crystal & symmetry & case & method & remark & result & experiment \\
\hline
Mg5Se4S & Immm & - & HSE06 & - & theoretical energy band gap 2.69 eV & - \\
BaLaGaO4 & No. 19 & - & r²SCAN & - & r2SCAN high-frequency relative permittivity 4.05 & - \\
CrIrO4 & No. 65 & - & r²SCAN+DMFT at 600 K, paramagnetic, with an assumed rate for phonons & with mostly assumed scattering & ρ(T = 600 K) calculated within DMFT 239 μΩ-cm; DFT+DMFT thermopower S(600 K) -3.4 μV/K & - \\
CoTi2S4 & No. 12 & - & r²SCAN & - & max. atomic moment 1.76 μ_B; μ_0M_s 0.00 T; Fermi-level spin polarization magnitude 0.00 %; lowest energy among non-FM spin configurations, referenced to FM -26 meV per magnetic atom & - \\
Mn2In2Ge & P-3m1 & (11-20) surface & r²SCAN & - & surface energy σ 0.81 J/m² & - \\
CaAg2Se2 & P-3m1 & - & rev-vdW-DF2 & - & total magnetic moment per atom 0.00 μ_B/atom & - \\
Hg2Sn2Sb3P & No. 5 & - & r²SCAN+rVV10 & - & B_0 48 GPa & - \\
ilmenite NaSbO3 & - & - & HSE06 & - & theoretical energy band gap 4.42 eV & band gap = 3.6 eV (ilmenite) \\
Cd2InMo3Se8 & R-3m & - & r²SCAN & - & B_0 70 GPa & - \\
Ti3GaN & Cmcm & (130) surface & r²SCAN & - & work function Φ 3.96 eV & - \\
marcasite LiO2 & No. 58 & - & HSE06, on the structure from r²SCAN, of the electrons alone, at long wavelengths & - & birefringence magnitude 0.134; index of refraction 1.655 & - \\
Zr4TlC3 & P63/mmc & - & r²SCAN & - & cell volume per atom 15.8 Å³/atom & - \\